DFT results

| compound | symmetry | system | method | remark | result |
|---|---|---|---|---|---|
| antiferrodistortive strontium titanium oxide | - | Ir substituting for Ti, total magnetic moment 1 μB for q = 0 and 0 μB for q = -1 | HISS | depends on the cell's size; may include a distortion of the host itself; such barriers missed their lab check, and real ones can be far lower | classical barrier for electron capture at charge state 0 (configuration-coordinate diagram) 0.19 eV; Marcus-theory energy barrier to electron capture, initial charge 0 0.18 eV; nonradiative hole capture barrier in the Marcus approximation, charge state -1 before capture 0.58 eV |
| o-hafnium dioxide | Pca21 | W substituting for Hf, total magnetic moment 3 μB for q = -1 and 2 μB for q = -2 | DFT-HSE06 | one charge is never the lowest (negative U); from an extrapolated curve; such barriers missed their lab check, and real ones can be far lower | classical barrier for electron capture at charge state -1 (configuration-coordinate diagram) 0.05 eV; Marcus-theory energy barrier to electron capture, initial charge -1 0.05 eV |
| rutile SnO2 | P42/mnm | Fe on Sn's site, net spin 3 μB at charge +1 and 4 μB at charge 0 | DD-r2SCAN | from an extrapolated curve; such barriers missed their lab check, and real ones can be far lower | classical barrier for electron capture at charge state +1 (configuration-coordinate diagram) 1.26 eV; classical barrier for hole capture at charge state 0 (configuration-coordinate diagram) 0.00 eV |
| c-indium sesquioxide | - | Sn substituting for In complexed with an O vacancy, In sublattice position coordinated by 6 O atoms, mean separation 2.19 Å, total spin magnetization 0 μB (charge state +3), 1 μB (charge state +2) | DFT-HSE06 | one charge is never the lowest (negative U); the pair isn't bound at some charges; from an extrapolated curve; such barriers missed their lab check, and real ones can be far lower | classical barrier for electron capture at charge state +3 (configuration-coordinate diagram) 0.00 eV; Marcus-theory energy barrier to electron capture, initial charge +3 0.01 eV |
| zinc-blende AlAs | F-43m | Al on As's site, net spin 2 μB at charge 0 and 1 μB at charge -1 | DD-r2SCAN | from an extrapolated curve; such barriers missed their lab check, and real ones can be far lower | classical barrier for electron capture at charge state 0 (configuration-coordinate diagram) 0.54 eV; classical barrier for hole capture at charge state -1 (configuration-coordinate diagram) 0.75 eV |
| α-gallium mononitride | - | Li substituting for Ga complexed with Sc substituting for Ga, total magnetic moment 3 μB for q = +1 and 2 μB for q = 0 | DD-r2SCAN | the same atoms are lower as another defect; the spin is unsure; the carrier changes its orbital on the way; from an extrapolated curve; such barriers missed their lab check, and real ones can be far lower | classical barrier for hole capture at charge state 0 (configuration-coordinate diagram) 0.04 eV; nonradiative hole capture barrier in the Marcus approximation, charge state 0 before capture 0.04 eV |
| rutile titanium(IV) oxide | P42/mnm | Co substituting for Ti, M_tot = 1 μ_B at q = 0, M_tot = 2 μ_B at q = -1, metastable state at q = -1 | DFT-HSE06 | the same atoms are lower as another defect; a lower electronic state was found; depends on the cell's size; the host also self-traps holes; such barriers missed their lab check, and real ones can be far lower | classical barrier for hole capture at charge state -1 (configuration-coordinate diagram) 0.03 eV; nonradiative hole capture barrier in the Marcus approximation, charge state -1 before capture 0.04 eV |
| wurtzite AlN | P63mc | Ir on Al's site, net spin 2 μB at charge 0 and 3 μB at charge -1 | DFT-r2SCAN | such barriers missed their lab check, and real ones can be far lower | classical barrier for electron capture at charge state 0 (configuration-coordinate diagram) 0.46 eV; Marcus-theory energy barrier to electron capture, initial charge 0 0.48 eV; nonradiative hole capture barrier in the Marcus approximation, charge state -1 before capture 0.86 eV |
| wurtzite ZnO | P63mc | P on O's site, net spin 0 μB at charge +7 and 1 μB at charge +6 | DD-r2SCAN | it has rearranged away from the named sites; the same atoms are lower as another defect; an unsure charge correction; one vibration describes it poorly; such barriers missed their lab check, and real ones can be far lower | classical barrier for hole capture at charge state +6 (configuration-coordinate diagram) 0.13 eV |
| 4H-carborundum | P63mc | B substituting for C complexed with Mg substituting for Si, on the quasi-cubic site of C and the quasi-cubic site of Si, net spin 1 μB at charge +2 and 2 μB at charge +1 | DFT-r2SCAN | it has rearranged away from the named sites; one charge is never the lowest (negative U); the same atoms are lower as another defect; from an extrapolated curve; such barriers missed their lab check, and real ones can be far lower | classical barrier for electron capture at charge state +2 (configuration-coordinate diagram) 0.67 eV; classical barrier for hole capture at charge state +1 (configuration-coordinate diagram) 0.43 eV |
| α-aluminium oxide | R-3c | W substituting for Al, total magnetic moment 1 μB for q = +2 and 2 μB for q = +1 | DD-r2SCAN | a lower state was found; from an extrapolated curve; such barriers missed their lab check, and real ones can be far lower | classical barrier for hole capture at charge state +1 (configuration-coordinate diagram) 1.67 eV |
| diamond cubic elemental silicon | Fd-3m | substitutional C complexed with Na in an interstitial position, total magnetic moment 1 μB for q = 0 and 0 μB for q = -1 | HISS | one charge is never the lowest (negative U); the pair isn't bound at some charges; such barriers missed their lab check, and real ones can be far lower | classical barrier for electron capture at charge state 0 (configuration-coordinate diagram) 0.06 eV; Marcus-theory energy barrier to electron capture, initial charge 0 0.03 eV; nonradiative hole capture barrier in the Marcus approximation, charge state -1 before capture 0.75 eV |